First-principles data

crystal & space group & system & theory & remark & result \\
\hline
sodium sulfate-V & - & (001) biaxial strain, ε = +3% & WC & doubtful & hole effective mass m$_{h}$* harmonically averaged over directions 5.744 m_e \\
arsenopyrite-type RuSbS & - & +1.5% uniaxial deformation along [010] & PBEsol & - & hole effective mass m$_{h}$* harmonically averaged over directions 0.597 m_e; elastic strain energy 3.490 meV per atom; uniaxial stress σ (positive in tension) 4.189 GPa \\
elpasolite cesium silver antimony chloride & - & biaxially strained by +2% in the (110) plane, cell otherwise fixed & r2SCAN & - & hole effective mass m$_{h}$* harmonically averaged over directions 0.432 m_e; elastic strain energy 4.065 meV per atom; avg. in-plane stress (+ = tension) 1.150 GPa \\
cubic GeSiO$_{4}$ & F$\bar{4}$3m & - & LDA & doubtful & hole effective mass m$_{h}$* harmonically averaged over directions 1.527 m_e \\
monoclinic zinc pyroarsenate & C2/m & (010) biaxial strain, ε = +1% & r2SCAN & - & hole effective mass m$_{h}$* harmonically averaged over directions 1.554 m_e; elastic strain energy 1.157 meV per atom; avg. in-plane stress (+ = tension) 1.681 GPa \\
orthorhombic W$_{3}$MoO$_{12}$ & Amm2 & +2.4% strain along [010], no Poisson relaxation & r2SCAN & doubtful & hole effective mass m$_{h}$* harmonically averaged over directions 1.645 m_e; elastic strain energy 8.014 meV per atom \\
rhombohedral GeSi$_{5}$C$_{5}$Sn & R3 & biaxially strained by +2% in the (0001) plane, cell otherwise fixed & PBE & - & hole effective mass m$_{h}$* harmonically averaged over directions 0.606 m_e; elastic strain energy 13.37 meV per atom; avg. in-plane stress (+ = tension) 8.029 GPa \\
trigonal InGa$_{3}$P$_{4}$ & P3m1 & - & r2SCAN & - & hole effective mass m$_{h}$* harmonically averaged over directions 0.353 m_e \\
1T-hafnium disulfide & - & - & r²SCAN+D3(BJ) & - & hole effective mass m$_{h}$* harmonically averaged over directions 0.780 m_e \\
monoclinic YSc$_{2}$In$_{3}$N$_{6}$ & Cm & - & PBE & doubtful & hole effective mass m$_{h}$* harmonically averaged over directions 0.605 m_e \\
monoclinic CdIn$_{2}$Se$_{2}$Te$_{2}$ & C2 & +1.5% uniaxial deformation along [100] & LDA & - & hole effective mass m$_{h}$* harmonically averaged over directions 0.141 m_e; elastic strain energy 1.127 meV per atom; uniaxial stress σ (positive in tension) 0.812 GPa \\
cubic PbSrHf$_{2}$O$_{6}$ & Fm$\bar{3}$m & - & PBE & doubtful & hole effective mass m$_{h}$* harmonically averaged over directions 1.488 m_e \\
monoclinic Sn$_{4}$S$_{3}$Se$_{5}$ & Cm & (100) biaxial strain, ε = +2% & PBEsol+D3(BJ) & - & hole effective mass m$_{h}$* harmonically averaged over directions 0.675 m_e \\
tetragonal Ba$_{2}$ZrSnO$_{6}$ & P4/mmm & - & WC & doubtful & hole effective mass m$_{h}$* harmonically averaged over directions 1.152 m_e \\
HfZrSnO6 & P3m1 & at 15 GPa & PBE & - & hole effective mass m$_{h}$* harmonically averaged over directions 0.971 m_e \\
orthorhombic Cu$_{3}$TaAs$_{2}$I$_{2}$ & Cmm2 & (010) biaxial strain, ε = -0.75% & PBE & - & hole effective mass m$_{h}$* harmonically averaged over directions 0.421 m_e \\